| Compound | Space group | Theory | Result |
|---|---|---|---|
| Egyptian blue (CaCuSi4O10) | - | r2SCAN | VB effective density of states at 300 K 7e+20 per cm³; ΔE to next VB (same spin) 0.00 eV; energy offset to the valence-band maximum of the other spin channel 0.67 eV |
| Cs2NiPuO6 | C2/m | r²SCAN+U | VB effective density of states at 300 K 3.7e+20 per cm³; ΔE to next VB (same spin) 0.10 eV; energy offset to the valence-band maximum of the other spin channel 0.10 eV |
| La4CoO8 | Cmmm | r²SCAN+U | VB effective density of states at 300 K 9.6e+19 per cm³; ΔE to next VB (same spin) 0.27 eV; energy offset to the valence-band maximum of the other spin channel 0.05 eV |
| Pa3IBr7 | P3m1 | r²SCAN+rVV10 | VB effective density of states at 300 K 1.3e+20 per cm³; ΔE to next VB (same spin) 2.83 eV; energy offset to the valence-band maximum of the other spin channel 0.13 eV |
| KNaNbCl6 | P-31c | r²SCAN+rVV10 | VB effective density of states at 300 K 1.6e+20 per cm³; ΔE to next VB (same spin) 0.00 eV; energy offset to the valence-band maximum of the other spin channel 2.56 eV |
| TlEuMo2O8 | Pbcn | r2SCAN | VB effective density of states at 300 K 3.5e+20 per cm³; ΔE to next VB (same spin) 0.00 eV; energy offset to the valence-band maximum of the other spin channel 0.02 eV |
| C8H8Cl2CoN4S2 | C2/c | r²SCAN+rVV10 | VB effective density of states at 300 K 8.5e+20 per cm³; ΔE to next VB (same spin) 0.00 eV; energy offset to the valence-band maximum of the other spin channel 0.37 eV |
| Cs2NaNpCl6 | I4/m | r²SCAN+rVV10 | VB effective density of states at 300 K 1.1e+21 per cm³; ΔE to next VB (same spin) 0.10 eV |
| Cs2NaPu3O12 | R-3m | r2SCAN | VB effective density of states at 300 K 2.7e+20 per cm³; ΔE to next VB (same spin) 0.19 eV; energy offset to the valence-band maximum of the other spin channel 0.09 eV |
| Sr3ScAl2O8 | C2/c | r2SCAN | VB effective density of states at 300 K 7.7e+19 per cm³; ΔE to next VB (same spin) 0.06 eV; energy offset to the valence-band maximum of the other spin channel 0.03 eV |
| Rb2CoBr2F2 | C2/m | r²SCAN+U+rVV10 | VB effective density of states at 300 K 4.4e+20 per cm³; ΔE to next VB (same spin) 0.42 eV; energy offset to the valence-band maximum of the other spin channel 0.18 eV |
| Ba2ScNpO6 | C2/m | r2SCAN | VB effective density of states at 300 K 1.2e+20 per cm³; ΔE to next VB (same spin) 0.66 eV; energy offset to the valence-band maximum of the other spin channel 2.07 eV |
| Zr3IBr7 | P3m1 | r²SCAN+rVV10 | VB effective density of states at 300 K 5e+20 per cm³; ΔE to next VB (same spin) 1.93 eV; energy offset to the valence-band maximum of the other spin channel 0.10 eV |
| VO2 (vanadium dioxide) | C2/m | r²SCAN+U | VB effective density of states at 300 K 1e+20 per cm³; ΔE to next VB (same spin) 0.22 eV; energy offset to the valence-band maximum of the other spin channel 1.80 eV |
| Mn5O8 | C2/m | r²SCAN+U | VB effective density of states at 300 K 1.3e+20 per cm³; ΔE to next VB (same spin) 0.30 eV; energy offset to the valence-band maximum of the other spin channel 0.14 eV |
| CeSI (cerium sulfide iodide) | Pbca | r²SCAN+rVV10 | VB effective density of states at 300 K 7.8e+20 per cm³; ΔE to next VB (same spin) 0.00 eV; energy offset to the valence-band maximum of the other spin channel 1.29 eV |
| ZnRhF6 | R-3 | r2SCAN | VB effective density of states at 300 K 2.2e+21 per cm³; ΔE to next VB (same spin) 0.00 eV; energy offset to the valence-band maximum of the other spin channel 0.29 eV |
| V3O4F2 | Pc | r²SCAN+U | VB effective density of states at 300 K 3.2e+20 per cm³; ΔE to next VB (same spin) 0.00 eV; energy offset to the valence-band maximum of the other spin channel 2.09 eV |
| Rb2MoBrCl6 | P1 | r²SCAN+U+rVV10 | VB effective density of states at 300 K 3.5e+20 per cm³; ΔE to next VB (same spin) 0.08 eV; energy offset to the valence-band maximum of the other spin channel 0.48 eV |
| Ag3MoCl7 | Cm | r²SCAN+U+rVV10 | VB effective density of states at 300 K 2.1e+20 per cm³; ΔE to next VB (same spin) 0.09 eV; energy offset to the valence-band maximum of the other spin channel 0.13 eV |
| KCr3O5 | C2/m | r²SCAN+U | VB effective density of states at 300 K 2.2e+20 per cm³; ΔE to next VB (same spin) 0.04 eV; energy offset to the valence-band maximum of the other spin channel 0.03 eV |
| BaSrYWO6 | P2 | r²SCAN+U | VB effective density of states at 300 K 2.6e+20 per cm³; ΔE to next VB (same spin) 0.00 eV; energy offset to the valence-band maximum of the other spin channel 2.32 eV |
| CrPaSe4 | C2/c | r2SCAN | VB effective density of states at 300 K 1.8e+19 per cm³; ΔE to next VB (same spin) 0.04 eV; energy offset to the valence-band maximum of the other spin channel 0.32 eV |
| CrAsO4 (chromium arsenate) | Pnma | r²SCAN+U | VB effective density of states at 300 K 1.9e+20 per cm³; ΔE to next VB (same spin) 0.00 eV; energy offset to the valence-band maximum of the other spin channel 1.03 eV |